With DFT (r2SCAN), we obtain for FeZn2Al (space group No. 139) a Fe 3d projected DOS at the Fermi level (states/eV per Fe atom) of 0.58, a Zn 3d projected DOS at the Fermi level (states/eV per Zn atom) of 0.009 and an Al 3p projected DOS at the Fermi level (states/eV per Al atom) of 0.15. With DFT (r2SCAN), we obtain for FeCo4 (space group No. 139) a Fe 3d projected DOS at the Fermi level (states/eV per Fe atom) of 0.39 and a Co 3d projected DOS at the Fermi level (states/eV per Co atom) of 0.77. Calculations on Y5Cu2Al (space group No. 140) with DFT (r2SCAN) yield an Y 4d projected DOS at the Fermi level (states/eV per Y atom) of 1.34, a Cu 3d projected DOS at the Fermi level (states/eV per Cu atom) of 0.10 and an Al 3p projected DOS at the Fermi level (states/eV per Al atom) of 0.70. Calculations on YMg2SnN (space group No. 123) with DFT (r2SCAN) yield an Y 4d projected DOS at the Fermi level (states/eV per Y atom) of 0.045, a Sn 5s projected DOS at the Fermi level (states/eV per Sn atom) of 0.003, a Sn 5p projected DOS at the Fermi level (states/eV per Sn atom) of 0.12 and a N 2p projected DOS at the Fermi level (states/eV per N atom) of 0.007. With DFT (r2SCAN), we obtain for ScHfZrAl (space group No. 47) a Sc 3d projected DOS at the Fermi level (states/eV per Sc atom) of 0.83, a Hf 5d projected DOS at the Fermi level (states/eV per Hf atom) of 1.05, a Zr 4d projected DOS at the Fermi level (states/eV per Zr atom) of 1.15 and an Al 3p projected DOS at the Fermi level (states/eV per Al atom) of 0.13. Calculations on SrInSnBi (space group No. 47) with r²SCAN+rVV10 yield a Sr 4d projected DOS at the Fermi level (states/eV per Sr atom) of 0.28, an In 5s projected DOS at the Fermi level (states/eV per In atom) of 0.11, an In 5p projected DOS at the Fermi level (states/eV per In atom) of 0.26, a Sn 5s projected DOS at the Fermi level (states/eV per Sn atom) of 0.045, a Sn 5p projected DOS at the Fermi level (states/eV per Sn atom) of 0.47 and a Bi 6s projected DOS at the Fermi level (states/eV per Bi atom) of 0.039. Calculations on Y11Co4Al9 (space group No. 65) with DFT (r2SCAN) yield an Y 4d projected DOS at the Fermi level (states/eV per Y atom) of 0.52, a Co 3d projected DOS at the Fermi level (states/eV per Co atom) of 0.66 and an Al 3p projected DOS at the Fermi level (states/eV per Al atom) of 0.29. Calculations on Sr4CaMn2O6S2 (space group No. 115) with DFT (r2SCAN) yield a Sr 4d projected DOS at the Fermi level (states/eV per Sr atom) of 0.007, a Ca 3d projected DOS at the Fermi level (states/eV per Ca atom) of 0.005, a Mn 3d projected DOS at the Fermi level (states/eV per Mn atom) of 0.44, an O 2p projected DOS at the Fermi level (states/eV per O atom) of 0.14 and a S 3p projected DOS at the Fermi level (states/eV per S atom) of 0.010. Calculations on ZrRh5Ga4 (space group No. 123) with DFT (r2SCAN) yield a Zr 4d projected DOS at the Fermi level (states/eV per Zr atom) of 1.12, a Rh 4d projected DOS at the Fermi level (states/eV per Rh atom) of 0.31, a Ga 4s projected DOS at the Fermi level (states/eV per Ga atom) of 0.034 and a Ga 4p projected DOS at the Fermi level (states/eV per Ga atom) of 0.097. With DFT (r2SCAN), we obtain for Cu2Zn7Ga2 (space group No. 12) a Cu 3d projected DOS at the Fermi level (states/eV per Cu atom) of 0.089, a Zn 3d projected DOS at the Fermi level (states/eV per Zn atom) of 0.007, a Ga 4s projected DOS at the Fermi level (states/eV per Ga atom) of 0.11 and a Ga 4p projected DOS at the Fermi level (states/eV per Ga atom) of 0.30. With DFT (r2SCAN), we obtain for Pt2CuAu6 (space group No. 12) a Pt 5d projected DOS at the Fermi level (states/eV per Pt atom) of 0.60, a Cu 3d projected DOS at the Fermi level (states/eV per Cu atom) of 0.091 and an Au 5d projected DOS at the Fermi level (states/eV per Au atom) of 0.099. Calculations on MgTiCu4In2 (space group P4/mmm) with DFT (r2SCAN) yield a Ti 3d projected DOS at the Fermi level (states/eV per Ti atom) of 0.70, a Cu 3d projected DOS at the Fermi level (states/eV per Cu atom) of 0.047, an In 5s projected DOS at the Fermi level (states/eV per In atom) of 0.014 and an In 5p projected DOS at the Fermi level (states/eV per In atom) of 0.18. With DFT (r2SCAN), we obtain for Ca2Co3As4 (space group P-4m2) a Ca 3d projected DOS at the Fermi level (states/eV per Ca atom) of 0.24, a Co 3d projected DOS at the Fermi level (states/eV per Co atom) of 0.80, an As 4s projected DOS at the Fermi level (states/eV per As atom) of 0.033 and an As 4p projected DOS at the Fermi level (states/eV per As atom) of 0.28. Calculations on Y5RhGa2 (space group Pbam) with DFT (r2SCAN) yield an Y 4d projected DOS at the Fermi level (states/eV per Y atom) of 0.66, a Rh 4d projected DOS at the Fermi level (states/eV per Rh atom) of 0.17, a Ga 4s projected DOS at the Fermi level (states/eV per Ga atom) of 0.014 and a Ga 4p projected DOS at the Fermi level (states/eV per Ga atom) of 0.62. Calculations on Y4Cu2AuZn (space group No. 166) with DFT (r2SCAN) yield an Y 4d projected DOS at the Fermi level (states/eV per Y atom) of 0.77, a Cu 3d projected DOS at the Fermi level (states/eV per Cu atom) of 0.097, an Au 5d projected DOS at the Fermi level (states/eV per Au atom) of 0.069 and a Zn 3d projected DOS at the Fermi level (states/eV per Zn atom) of 0.013. Calculations on YbMnGe (space group No. 62) with DFT (r2SCAN) yield an Yb 5d projected DOS at the Fermi level (states/eV per Yb atom) of 0.17, an Yb 4f projected DOS at the Fermi level (states/eV per Yb atom) of 1.32, a Mn 3d projected DOS at the Fermi level (states/eV per Mn atom) of 0.19, a Ge 4s projected DOS at the Fermi level (states/eV per Ge atom) of 0.004 and a Ge 4p projected DOS at the Fermi level (states/eV per Ge atom) of 0.10.